Calculated properties

r²SCAN+rVV10//rev-vdW-DF2 run on cyclic adsorbate cyclo[CCCH2CH2CHCHCH2CH2] on a Ru(0001) slab (remark: the same calculation in rev-vdW-DF2 missed its lab check) finished: formation energy ΔEf with respect to gaseous CH4 and H2 = 6.75 eV
HSE06 run on H interstitial near the interfaces of a HfO2/SiO2/Si(110) gate stack, 0.1 Å into the amorphous SiO2 from interface 3, the second interface of SiO2 with HfO2, bonded to 1 O at charge +1, bonded to 2 Hf at charge -1, Fermi level at the VBM of Si, against H2 molecules (remark: one site in one model; not checked against measurements) finished: ΔHf (q = +1) = 0.03 eV, ΔHf (q = 0) = 2.47 eV, ΔHf (q = -1) = 2.23 eV
HISS run on N on O's site in amorphous InGaZnO4 (cooled at 270 K/ps), at an O site originally bonded to Ga at 1.88 Å, In at 2.08 Å, Zn at 2.28 Å, In at 2.36 Å, Fermi level at the conduction band minimum, against ½N2 and ½O2 (remark: a learned potential made the glass; not checked against measurements, and a related check on crystals missed; one site in one model; includes a lasting rearrangement of the glass) finished: charged-state formation energy (q = +1) = 6.63 eV
RPBE//rev-vdW-DF2 run on Ti(C2H4)CpCl2 adsorbed on Al-terminated γ-TiAl(110) (remark: the same calculation in rev-vdW-DF2 missed its lab check) finished: ΔE_form (ref. Ti(s), CH4(g), HCl(g), H2(g)) = 5.94 eV
r²SCAN+rVV10//rev-vdW-DF2 run on CH2OH(ads) on Ir(211) (remark: the same calculation in rev-vdW-DF2 missed its lab check; some starts fell apart, so it may be short-lived) finished: formation energy referenced to gas-phase CH4, H2O and H2 = 0.16 eV
RPBE//rev-vdW-DF2 run on SiH3 on Mo(110) with 2.7 preadsorbed N(CH3)2 per nm², in-plane cell area 1.12 nm² (remark: the same calculation in rev-vdW-DF2 missed its lab check on clean surfaces) finished: formation energy ΔEf with respect to gaseous SiH4 and H2 = -1.58 eV, weakening of adsorption relative to the clean surface (positive if weaker) = 0.02 eV
HISS run on interstitial H near the a-HfO2/a-SiO2 interface, within amorphous SiO2, 0.4 Å off interface 2, attached to 1 O in charge state q = +1, to 1 Si in charge state q = -1, electron chemical potential at the VBM of a-HfO2, H2 molecules as reference (remark: one site in one model; not checked against measurements) finished: ΔHf (q = +1) = -3.94 eV
RPBE//rev-vdW-DF2 run on SiHOCH(CH2N(CH3)2)(CH3)(ad) on the (100) face of delta-phase Ni2Si ending in a layer of Ni (b axis shortest, c axis longest) (remark: the same calculation in rev-vdW-DF2 missed its lab check) finished: formation energy relative to CH4(g), NH3(g), H2O(g), SiH4(g) and H2(g) = 4.40 eV
rev-vdW-DF2 run on CH3CH2CH2C on the Ni/Si-terminated NiSi(010) surface (b < a < c setting) (remark: this method missed its lab check) finished: formation energy ΔEf with respect to gaseous CH4 and H2 = 2.51 eV
rev-vdW-DF2 run on surface-bound MoO(OH)Cl2 on silicon-terminated Mo3Si(110) (remark: this method missed its lab check) finished: ΔE_form (ref. Mo(s), HCl(g), H2O(g), H2(g)) = -3.58 eV
rev-vdW-DF2 run on CH2CH adsorbed on Rh(111) precovered with 6.0 CH3C per nm², 1.01 nm² cell (remark: this method missed its lab check on clean surfaces) finished: formation energy ΔEf with respect to gaseous CH4 and H2 = 1.85 eV, weakening of adsorption relative to the clean surface (positive if weaker) = 0.31 eV
r²SCAN run on Cl on O's site in amorphous In-Ga-Zn oxide (In:Ga:Zn = 1:3:6), at an O site originally bonded to Zn at 1.93 Å, Zn at 1.98 Å, Zn at 2.00 Å, Zn at 2.11 Å, Fermi level at the conduction band minimum, against ½Cl2 and ½O2 (remark: a learned potential made the glass; not checked against measurements; one site in one model; in a larger cell the conduction band may take its electrons) finished: charged-state formation energy (q = -1) = 3.19 eV
r²SCAN run on a-InGaZnO (In:Ga:Zn = 2:1:1) with one O atom replaced by N, at an O site with original Zn–O bonds of 1.99 and 2.02 Å and In–O bonds of 2.15 and 2.17 Å, EF at the CBM, referenced to ½N2 and ½O2 (remark: a learned potential made the glass; not checked against measurements, and a related check on crystals missed; one site in one model) finished: charged-state formation energy (q = -1) = 4.21 eV
HSE06 (relaxed in HSE06) run on oxygen interstitial (O_i) in a-In-Ga-Zn-O with In:Ga:Zn = 4:1:1, peroxide configuration when the defect charge is 0, one O coordinated by Zn (2.01 Å) and two In (2.21, 2.65 Å), the other by two In (2.20, 2.26 Å), Fermi energy at the conduction band edge, relative to ½O2 (remark: a learned potential made the glass; not checked against measurements, and a related check on crystals missed; one site in one model) finished: charged-state formation energy (q = -2) = -0.51 eV
rev-vdW-DF2 run on IrI adsorbate on IrSi(011) with Si termination, indexed with axes b < a < c (remark: this method missed its lab check) finished: formation energy with Ir(s), HI(g) and H2(g) as reference states = -0.79 eV
optB88-vdW//rev-vdW-DF2 run on Ta(HF)NF3/ε-TaN(10-11) (N-terminated surface) (remark: the same calculation in rev-vdW-DF2 missed its lab check; some starts fell apart, so it may be short-lived) finished: ΔE_form (ref. Ta(s), HF(g), NH3(g), H2(g)) = -7.87 eV
RPBE//rev-vdW-DF2 run on C2H5 adsorbed on Si/Ti-terminated Ti5Si3(0001) (remark: the same calculation in rev-vdW-DF2 missed its lab check; its magnetic state may differ from rev-vdW-DF2's; the program warned about an electronic state) finished: formation energy ΔEf with respect to gaseous CH4 and H2 = 0.78 eV
r²SCAN+rVV10//rev-vdW-DF2 run on atomic H adsorbed on Al/Ni-terminated NiAl(110) precovered with 1.8 Ni(Cp) per nm², in-plane cell area 1.64 nm² (remark: the same calculation in rev-vdW-DF2 missed its lab check on clean surfaces) finished: ΔEf (vs. H2(g)) = -0.54 eV
HSE06 run on interstitial H near the a-Al2O3/a-SiO2 interface, 4.9 Å from interface 2 in a-Al2O3, bonded to 1 O for q = +1 and to 2 Al for q = -1, EF at the VBM of a-Al2O3, relative to H2 molecules (remark: one site in one model; not checked against measurements) finished: ΔHf (q = +1) = -3.20 eV
RPBE//rev-vdW-DF2 run on CH* on tetragonal MoSi2(110) (Mo/Si termination) (remark: the same calculation in rev-vdW-DF2 missed its lab check) finished: formation energy ΔEf with respect to gaseous CH4 and H2 = 0.74 eV
r²SCAN run on O vacancy near the amorphous ZrO2/amorphous Al2O3 interface, with the Fermi level at the a-ZrO2 VBM and O2 molecules as reference state, 0.6 Å into a-ZrO2 from interface 2, bonds to 1 aluminum and 3 zirconium (remark: one site in one model; not checked against measurements) finished: ΔHf (q = +1) = 3.51 eV, ΔHf (q = 0) = 6.34 eV
optB88-vdW//rev-vdW-DF2 run on SiCl2N(C(CH3)(NCH3))(CH3) fragment on the CoSi2(111) surface terminated by Si (remark: the same calculation in rev-vdW-DF2 missed its lab check) finished: formation energy relative to CH4(g), NH3(g), SiH4(g), HCl(g) and H2(g) = 0.04 eV
RPBE//rev-vdW-DF2 run on cyclic adsorbate cyclo[CH(O)CH2CH2CHCHCH2CH2CH] on a Cu(111) slab (remark: the same calculation in rev-vdW-DF2 missed its lab check) finished: formation energy referenced to gas-phase H2O, CH4 and H2 = 10.90 eV
HSE06 run on interstitial H near the interface of amorphous HfO2 on amorphous Al2O3, 0.8 Å into the amorphous Al2O3 from interface 2, bonded to 1 O at charge +1, bonded to 2 Hf at charge -1, Fermi level at the VBM of amorphous HfO2, against H2 molecules (remark: one site in one model; its depth differs with its charge; not checked against measurements) finished: ΔHf (q = +1) = -2.90 eV
HSE06 (relaxed in HSE06) run on a-InGaZnO (In:Ga:Zn = 3:2:1) with one O atom replaced by N, on the oxygen site formerly bound to gallium at 1.87 Å, zinc at 2.04 and 2.09 Å and indium at 2.10 Å, Fermi energy at the conduction band edge, with respect to ½N2 and ½O2 (remark: a learned potential made the glass; not checked against measurements, and a related check on crystals missed; one site in one model; includes a lasting rearrangement of the glass) finished: charged-state formation energy (q = +1) = 6.19 eV
r²SCAN+rVV10//rev-vdW-DF2 run on CH3N(CH3)NH adsorbed on N/Ti-terminated TiN(100) (remark: the same calculation in rev-vdW-DF2 missed its lab check) finished: formation energy referenced to gas-phase CH4, NH3 and H2 = 2.44 eV
HISS run on As vacancy near the interface of Al2O3 on cation-terminated In0.5Ga0.5As(001), 7.9 Å into the In0.5Ga0.5As from interface 2, the lower cation-terminated (001) face of In0.5Ga0.5As against Al2O3, at a site bonded to 2 Ga + 2 In, Fermi level at the VBM of In0.5Ga0.5As, against grey As (remark: one site in one model; not checked against measurements) finished: ΔHf (q = +3) = 2.72 eV, ΔHf (q = +2) = 2.85 eV, ΔHf (q = +1) = 2.43 eV, ΔHf (q = 0) = 3.42 eV, ΔHf (q = -1) = 4.32 eV
DD-PBE0 run on F on O's site in amorphous In-Ga-Zn oxide (In:Ga:Zn = 1:2:1), at an O site originally bonded to Ga at 1.84 Å, Ga at 1.87 Å, Zn at 2.33 Å, Fermi level at the conduction band minimum, against ½F2 and ½O2 (remark: a learned potential made the glass; not checked against measurements; one site in one model) finished: charged-state formation energy (q = +1) = -0.71 eV
r²SCAN+rVV10//rev-vdW-DF2 run on CHCHCC adsorbed on Mo/N-terminated β-Mo2N(001) (remark: the same calculation in rev-vdW-DF2 missed its lab check) finished: formation energy ΔEf with respect to gaseous CH4 and H2 = 4.68 eV
rev-vdW-DF2 run on SiH3SiH2 coadsorbed with a pre-existing CH3CH(CH3)O adlayer (4.4 per nm²) on Si-terminated C54-TiSi2(111), in-plane cell area 1.36 nm² (remark: this method missed its lab check on clean surfaces; the surface itself rearranges; the layer rearranges into a higher form than its reference, and a lower one may exist; an adsorbed state may be short-lived; the layer has a lower arrangement that the search missed; the search may have missed a lower arrangement of the layer) finished: formation energy ΔEf with respect to gaseous SiH4 and H2 = 0.71 eV, weakening of adsorption relative to the clean surface (positive if weaker) = 1.24 eV
optB88-vdW//rev-vdW-DF2 run on cyclo[CH2CH2CH2CH2CH] adsorbed on Co(0001) (remark: the same calculation in rev-vdW-DF2 missed its lab check) finished: formation energy ΔEf with respect to gaseous CH4 and H2 = 3.60 eV
HSE06 (relaxed in HSE06) run on one added water molecule (whole or as two hydroxyls) in amorphous In-Ga-Zn oxide (In:Ga:Zn = 2:1:2), at a site beside a void where it rests at charge 0 as two hydroxyls, with O bonded to In at 2.10 Å, In at 2.12 Å, and O bonded to Zn at 2.06 Å, Zn at 2.16 Å, In at 2.32 Å, Fermi level at the conduction band minimum, against water vapour (remark: a learned potential made the glass; not checked against measurements, and a related check on crystals missed; without dispersion; one site in one model; includes a lasting rearrangement of the glass) finished: charged-state formation energy (q = 0) = -1.16 eV